[a mean-field microkinetic model on rev-vdW-DF2 (worse than guessing on published processes)] thermal Rh ALD on Rh(100) with [Rh(hfac)(CO)₂] as precursor and H₂O as co-reactant, doses: 10 Pa for 2 s then 100 Pa for 10 s, with 5 s purges, hfac: hexafluoroacetylacetonate (remark: this model missed its lab check; the model has no sink for the precursor's carbon, so any that stays limits growth; saturation is unsure, as dense layers rebuild the surface; no growth of Rh, with solid C favoured; that may be false, as this functional puts deposition too far uphill): net number of Rh atoms deposited per unit area per cycle at 100 °C = 0.014 atoms/nm²